Q: What does HSE06 give for B on Zr's site in ZrSiO4 (space group I41/amd) (remark: the host's gap may be too narrow; not checked against measurements)?
A: The transition level above valence band (+3/+2) is 0.60 eV, the transition level below conduction band (+3/+2) is 5.86 eV, the transition level above valence band (+2/+1) is 0.87 eV, the transition level below conduction band (+2/+1) is 5.59 eV, the transition level above valence band (+1/-1) is 1.32 eV and the transition level below conduction band (+1/-1) is 5.14 eV.

Q: What does HISS give for Si on Al's site next to a vacancy of Al in wurtzite AlN (space group P63mc) (net spin 1 μB at charge -1 and 0 μB at charge -2, in a metastable form at charge -1) (remark: this method missed its lab check)?
A: The transition level above valence band (-1/-2) is 3.00 eV and the transition level below conduction band (-1/-2) is 3.62 eV.

Task: estimate the DD-r2SCAN result for the F–vacancy complex (F_{i}–v_{Ga}) in hexagonal gallium mononitride (total spin moment of 0 μB in the -2 charge state and 1 μB in the -3 charge state) (remark: one charge is never the lowest (negative U)).
Answer: transition level above valence band (-2/-3) 2.91 eV and transition level below conduction band (-2/-3) 0.78 eV

Task: estimate the HSE06 result for the vacancy–Ge complex (VO–GeY) in C-type yttrium sesquioxide (most stable geometry for each charge state) (remark: its two charges lie on unlike sites or axes; not checked against measurements).
Answer: transition level above valence band (+3/+1) 2.73 eV